rSCAN gives a nanosheet of TiReS₄ a work function Φ of 6.0 eV.
DFT (PBE) predicts that PdAu₃Sn₂ in C2/m (biaxially strained by +0.75% in the (001) plane) has a longest Pd–X distance (X = first-shell neighbor) of 3.495 angstrom and a strain perpendicular to the (001) plane of -0.956 %.